With HSE06, we obtain for an O vacancy holding one H (charge 0; as H on metal; the missing O was bonded to 3 In and 1 Ga; nearest metals Ga at 1.8 Å, In at 2.2 Å, In at 2.4 Å, In at 2.8 Å and Ga at 3.0 Å) in amorphous In-Ga oxide (In:Ga = 1:2) (remark: not checked against measurements; a learned potential made the glass) an energy relative to the mean of the two neighbouring charge states (positive if this form is never stable) of 1.01 eV.
With ωB97M-V//ωB97X-D3(BJ), we obtain for the OSFO2⁺ + H + 2e⁻ channel in electron ionization of gaseous FSO3H (parent molecule: fluorosulfonic acid) (remark: not checked against measurements) a thermochemical threshold energy at 0 K of 17.35 eV.
With r²SCAN ΔSCF on r²SCAN+rVV10 geometries, we obtain for a surface Ni atom (bonded to 4 Si, and to N of the adsorbate; 0.2 Å above the adsorbate-free surface's top heavy atom) beside intact adsorbed NF3 on bare, unpassivated NiSi(010) (space group No. 62, Pnma setting, b shortest) (coverage 0.89 × 10¹⁴ cm⁻²) (remark: its lab check passed, but had no case like this; the thin slab distorts; the surface is metastable, as it has a lower form; its calibration, in a metal, may not carry over; at best metastable, as a reacted form is lower) a core-level Ni 2p3/2 binding energy (from the Fermi level, calibrated to one measured line) of 853.02 eV.
With r²SCAN+rVV10, we obtain for the reaction [CH3O3S]* + HfCl4 → Cl* + [CH3O3S]HfCl3 at a full inhibitor layer of methanesulfonic acid (bound by MeSO3H + OH* → CH3SO3* + H2O; 3.4 per nm²), less one molecule per cell, on amorphous SiO2 with 4.1 OH per nm² (1.45 nm² cell) (remark: not checked against measurements; one patch of a glass that a learned potential made; the separated products may be too high; the slab has a lower form) a reaction energy (from the separated reactants to the separated products) of 0.27 eV.